{"compound": "RbAlAs2O7", "space_group": "P-1", "method": "r²SCAN", "mean net atomic charge of Rb from Bader analysis [e]": 0.89, "mean net atomic charge of Al from Bader analysis [e]": 2.62, "mean net atomic charge of As from Bader analysis [e]": 2.86, "mean net atomic charge of O from Bader analysis [e]": -1.32}
{"compound": "Mn3GdBa4O12", "space_group": "R-3m, rhombohedral", "method": "r2SCAN+U", "mean net atomic charge of Ba from Bader analysis [e]": 1.61, "mean net atomic charge of Gd from Bader analysis [e]": 2.13, "mean net atomic charge of Mn from Bader analysis [e]": 1.97, "mean net atomic charge of O from Bader analysis [e]": -1.21}
{"compound": "GeSiS3", "space_group": "P21/c, monoclinic", "method": "r2SCAN+rVV10", "mean net atomic charge of Ge from Bader analysis [e]": 0.93, "mean net atomic charge of Si from Bader analysis [e]": 2.68, "mean net atomic charge of S from Bader analysis [e]": -1.20}
{"compound": "RhCoCaGe2", "space_group": "I-4m2, tetragonal", "method": "r²SCAN", "mean net atomic charge of Ca from Bader analysis [e]": 1.41, "mean net atomic charge of Co from Bader analysis [e]": -0.12, "mean net atomic charge of Rh from Bader analysis [e]": -0.75, "mean net atomic charge of Ge from Bader analysis [e]": -0.27}
{"compound": "Bi2AgBa6I3", "space_group": "C2/m, monoclinic", "method": "r2SCAN+rVV10", "mean net atomic charge of Ba from Bader analysis [e]": 1.29, "mean net atomic charge of Ag from Bader analysis [e]": -1.46, "mean net atomic charge of Bi from Bader analysis [e]": -1.82, "mean net atomic charge of I from Bader analysis [e]": -0.88}
{"compound": "Pt3RuY2Si4", "space_group": "P-4m2, tetragonal", "method": "r²SCAN", "mean net atomic charge of Y from Bader analysis [e]": 1.81, "mean net atomic charge of Ru from Bader analysis [e]": -0.84, "mean net atomic charge of Pt from Bader analysis [e]": -2.11, "mean net atomic charge of Si from Bader analysis [e]": 0.89}
{"compound": "Bi6Ca4O13", "space_group": "Amm2, orthorhombic", "method": "r²SCAN", "mean net atomic charge of Ca from Bader analysis [e]": 1.59, "mean net atomic charge of Bi from Bader analysis [e]": 1.78, "mean net atomic charge of O from Bader analysis [e]": -1.31}
{"compound": "IrAg2NaCl8", "space_group": "P2/m, monoclinic", "method": "r2SCAN+rVV10", "mean net atomic charge of Na from Bader analysis [e]": 0.88, "mean net atomic charge of Ag from Bader analysis [e]": 0.76, "mean net atomic charge of Ir from Bader analysis [e]": 1.19, "mean net atomic charge of Cl from Bader analysis [e]": -0.45}
{"compound": "Cr2YS4", "space_group": "Imma, orthorhombic", "method": "r²SCAN", "mean net atomic charge of Y from Bader analysis [e]": 2.01, "mean net atomic charge of Cr from Bader analysis [e]": 1.34, "mean net atomic charge of S from Bader analysis [e]": -1.17}
{"compound": "La10Ge3Te3", "space_group": "P-62m, hexagonal", "method": "r²SCAN", "mean net atomic charge of La from Bader analysis [e]": 1.06, "mean net atomic charge of Ge from Bader analysis [e]": -1.89, "mean net atomic charge of Te from Bader analysis [e]": -1.51}
{"compound": "Ga2RhY5", "space_group": "Pbam, orthorhombic", "method": "r²SCAN", "mean net atomic charge of Y from Bader analysis [e]": 1.43, "mean net atomic charge of Rh from Bader analysis [e]": -2.72, "mean net atomic charge of Ga from Bader analysis [e]": -2.21}
{"compound": "SiTe2", "space_group": "I-42d, tetragonal", "method": "r2SCAN+rVV10", "mean net atomic charge of Si from Bader analysis [e]": 0.86, "mean net atomic charge of Te from Bader analysis [e]": -0.43}
{"compound": "Bi3AsO7", "space_group": "C2221", "method": "r²SCAN", "mean net atomic charge of Bi from Bader analysis [e]": 1.99, "mean net atomic charge of As from Bader analysis [e]": 2.79, "mean net atomic charge of O from Bader analysis [e]": -1.25}
{"compound": "IrRhHf2", "space_group": "Pmmn, orthorhombic", "method": "r²SCAN", "mean net atomic charge of Hf from Bader analysis [e]": 1.68, "mean net atomic charge of Rh from Bader analysis [e]": -1.33, "mean net atomic charge of Ir from Bader analysis [e]": -2.03}
{"compound": "RhRu2", "space_group": "Cmcm, orthorhombic", "method": "r²SCAN", "mean net atomic charge of Ru from Bader analysis [e]": 0.08, "mean net atomic charge of Rh from Bader analysis [e]": -0.16}
{"compound": "Al10Fe2Tb", "space_group": "Cmcm, orthorhombic", "method": "r²SCAN", "mean net atomic charge of Tb from Bader analysis [e]": 1.40, "mean net atomic charge of Fe from Bader analysis [e]": -3.64, "mean net atomic charge of Al from Bader analysis [e]": 0.59}
{"compound": "CuMgPuSe3", "space_group": "P21/m", "method": "r²SCAN", "mean net atomic charge of Cu from Bader analysis [e]": 0.29, "mean net atomic charge of Mg from Bader analysis [e]": 1.69, "mean net atomic charge of Pu from Bader analysis [e]": 1.73, "mean net atomic charge of Se from Bader analysis [e]": -1.23}
{"compound": "Hg2CdSe2S", "space_group": "Cmc21", "method": "r2SCAN+rVV10", "mean net atomic charge of Hg from Bader analysis [e]": 0.48, "mean net atomic charge of Cd from Bader analysis [e]": 0.87, "mean net atomic charge of Se from Bader analysis [e]": -0.54, "mean net atomic charge of S from Bader analysis [e]": -0.76}
{"compound": "Ti4CN2", "space_group": "Cmcm, orthorhombic", "method": "r²SCAN", "mean net atomic charge of Ti from Bader analysis [e]": 1.46, "mean net atomic charge of C from Bader analysis [e]": -2.07, "mean net atomic charge of N from Bader analysis [e]": -1.89}
{"compound": "Sr3Si8P14", "space_group": "P21/c", "method": "r²SCAN", "mean net atomic charge of Sr from Bader analysis [e]": 1.50, "mean net atomic charge of Si from Bader analysis [e]": 1.80, "mean net atomic charge of P from Bader analysis [e]": -1.35}
{"compound": "NbTl2Na3Se6", "space_group": "C2/m, monoclinic", "method": "r2SCAN+rVV10", "mean net atomic charge of Na from Bader analysis [e]": 0.86, "mean net atomic charge of Tl from Bader analysis [e]": 0.71, "mean net atomic charge of Nb from Bader analysis [e]": 1.82, "mean net atomic charge of Se from Bader analysis [e]": -0.97}
{"compound": "MoW6V2", "space_group": "P-3m1, trigonal", "method": "r²SCAN", "mean net atomic charge of V from Bader analysis [e]": 0.78, "mean net atomic charge of W from Bader analysis [e]": -0.28, "mean net atomic charge of Mo from Bader analysis [e]": 0.14}
{"compound": "Ga11Ti5", "space_group": "P4mm, tetragonal", "method": "r²SCAN", "mean net atomic charge of Ti from Bader analysis [e]": 1.07, "mean net atomic charge of Ga from Bader analysis [e]": -0.49}
{"compound": "Zr2Rh2In", "space_group": "P4/mbm", "method": "r²SCAN", "mean net atomic charge of Zr from Bader analysis [e]": 1.61, "mean net atomic charge of Rh from Bader analysis [e]": -1.50, "mean net atomic charge of In from Bader analysis [e]": -0.21}